With optB86b-vdW, we obtain for In2BAl2P5 (space group I-4m2) a calculated bandgap of 0.72 eV. With PBEsol, we obtain for V5WFe4 (space group P4/mmm, no. 123) a volume of 12.0 Å³ per atom.